Computed values

[DFT (r2SCAN)] Pd₇Bi₂SbAs₂ (space group No. 139): arsenic 4p occupation number per atom = 3.4, occupied As 4p band centre relative to EF = -3.88 eV